Computed values

We ran r2SCAN on Si3Ge in C2/m, monoclinic and found that its Si–neighbour distance averaged over the 4 closest atoms is 2.372 Å.
We ran r2SCAN on Pb2SiGe5 in Cm, monoclinic and found that its Si–neighbour distance averaged over the 4 closest atoms is 2.493 Å and its Ge–neighbour distance averaged over the 4 closest atoms is 2.561 Å.
We ran HSE06 on BaSiSe3 in C2/m and found that its Si–neighbour distance averaged over the 4 closest atoms is 2.266 Å.
We ran r2SCAN on InKSi2O6 in C2/c, monoclinic and found that its Si–neighbour distance averaged over the 4 closest atoms is 1.637 Å.
When Si3GeS4 in Cm, monoclinic is calculated with rVV10, the Si–neighbour distance averaged over the 4 closest atoms is 2.294 Å and the Ge–neighbour distance averaged over the 4 closest atoms is 2.366 Å.
When Y2SiGeO7 in P2_1/m, monoclinic is calculated with r2SCAN, the Si–neighbour distance averaged over the 4 closest atoms is 1.630 Å and the Ge–neighbour distance averaged over the 4 closest atoms is 1.751 Å.
When Be2Si2P3Sb in C2, monoclinic is calculated with HSE06, the Si–neighbour distance averaged over the 4 closest atoms is 2.334 Å.
We ran PBEsol on Si3GeO8 in C2, monoclinic and found that its Si–neighbour distance averaged over the 4 closest atoms is 1.623 Å and its Ge–neighbour distance averaged over the 4 closest atoms is 1.742 Å.